DFT results

We ran DFT-r2SCAN on 2H-tungsten(IV) selenide (temperature: 300, carriers: holes, doping: 19) and found that its share of polar phonons in the pure crystal's scattering of holes at 300 K is 36 %, its rate at which polar phonons scatter holes in the pure crystal at 300 K is 1.3 per ps, its holes' deformation potential is 3.9 eV and its electronic permittivity, as AMSET was given it is 11.7.